formula  symmetry  system  theory  remark  Fermi contact hyperfine constant for ¹⁹F [MHz]  anisotropic ¹⁹F hyperfine constant b (A∥ = a + 2b) [MHz]
monoclinic ZrO2  P21/c  F on O's site next to Y on Zr's site, charge +1, spin 1/2, on the O site with 3 Zr at a mean 2.09 Å, about C1 symmetry, nucleus: F with 2 Zr at 2.13 to 2.29 Å and 1 Y at 2.23 Å, part of the defect, 2.82 Å from the atom with the most spin  r²SCAN on HSE06 geometries  in a test radical the isotropic part was over 25% off the all-electron value  2.82  6.21
baddeleyite-type HfO2  -  complex formed by O-site F and Hf-site Sr, charge 0, spin 1/2, on the O site with 3 Hf at a mean 2.08 Å, about C1 symmetry, nucleus: F with 2 Hf at 2.07 to 2.20 Å and 1 Sr at 2.30 Å, part of the defect, 3.09 Å from the atom with the most spin  HSE06  this charge is never the stable one; in a test radical the isotropic part was over 25% off the all-electron value  -0.69  1.79
alpha-Al2O3  R-3c  Cl on O's site next to F on O's site, charge -1, spin 1/2, about C1 symmetry, nucleus: F with 3 Al at 1.80 to 2.03 Å and 1 O at 2.06 Å, part of the defect, 1.8 Å from the atom with the most spin  r²SCAN on HSE06 geometries  this charge is never the stable one; in a test radical the isotropic part was over 25% off the all-electron value  39.3  56.5
rutile SnO2  P42/mnm  F on O's site next to In on Sn's site, charge +1, spin 1/2, about Cs symmetry, nucleus: F with 2 Sn at 2.16 to 2.17 Å and 1 In at 2.32 Å, part of the defect, 3.33 Å from the atom with the most spin  PBEsol on HSE06 geometries  in a test radical the isotropic part was over 25% off the all-electron value  -4.02  -0.05
rutile TiO2  P42/mnm  F on O's site next to F on O's site, charge +1, spin 1/2, about C1 symmetry, nucleus: F with 3 Ti at 2.12 to 2.14 Å, part of the defect, 4.06 Å from the atom with the most spin  HSE06  this charge is never the stable one; in a test radical the isotropic part was over 25% off the all-electron value  -0.01  0.83
GaN  -  complex formed by N-site F and Ga-site In, charge +1, spin 1/2, about Cs symmetry, nucleus: F with 3 Ga at 2.06 to 2.10 Å, part of the defect, 2.56 Å from the atom with the most spin  HSE06  this charge is never the stable one; in a test radical the isotropic part was over 25% off the all-electron value  1586  110
MgO  -  complex formed by O-site F and Mg-site Sc, charge 0, spin 1, about Cs symmetry, nucleus: F with 3 Mg at 1.95 to 1.98 Å and 1 Sc at 2.34 Å, part of the defect, 2.34 Å from the atom with the most spin  HSE06  the ground state is unsure; in a test radical the isotropic part was over 25% off the all-electron value  675  30.2
rutile GeO2  -  complex formed by Ge-site As and O-site F, charge +1, spin 1/2, about Cs symmetry, nucleus: F with 2 Ge at 1.92 to 1.98 Å, part of the defect, 2.25 Å from the atom with the most spin  r²SCAN on HSE06 geometries  this charge is never the stable one; in a test radical the isotropic part was over 25% off the all-electron value  536  94.2
4H-SiC  -  complex formed by Si-site vanadium and interstitial F, 4H polytype, charge +1, spin 1/2, on the quasi-cubic site of Si, about C1 symmetry, nucleus: F with 1 C at 1.44 Å and 1 V at 1.85 Å, part of the defect, 1.85 Å from the atom with the most spin  PBEsol on HSE06 geometries  in a test radical the isotropic part was over 25% off the all-electron value  29.5  11.9